Calculated properties

When Ba2AuIn (space group P4/mmm) is calculated with r²SCAN, the spectral width of the indefinite-permittivity range is 0.00 eV and the average imaginary part of the interband relative permittivity (800–2500 nm) is 34.
We ran r²SCAN on LaNi3 (space group No. 166) and found that its spectral width of the indefinite-permittivity range is 0.00 eV and its average imaginary part of the interband relative permittivity (800–2500 nm) is 48.
When Ca2Ni2Si (space group Fdd2) is calculated with r²SCAN, the spectral width of the indefinite-permittivity range is 0.00 eV and the average imaginary part of the interband relative permittivity (800–2500 nm) is 37.
We ran r²SCAN on In5LaRh (space group No. 123) and found that its spectral width of the indefinite-permittivity range is 0.00 eV and its average imaginary part of the interband relative permittivity (800–2500 nm) is 31.